La2Rh2Au (110) surface in #65, t_film = 11.4 Å by HSE06 -> computed energy band gap 0.00 eV